With RPBE on r2SCAN+rVV10 geometries, we obtain for a shorted FeCAP made of (001)-oriented Pca21 Hf0.5Zr0.5O2 and (111)-oriented, titanium-terminated TiN electrodes (8 cation planes thick, ordered alloy, rock-salt TiN strained to fit the film, abrupt single-domain model, polarization counted from cubic fluorite, with 1/2 O removed and 1/2 N added for each outermost cation at its top interface) (remark: not checked against measurements) an interface-averaged electron Schottky barrier in the up-polarized state minus that in the down-polarized state of 0.00 eV and an areal energy difference ΔE/A (polarised up minus polarised down) of -0.09 J/m^2.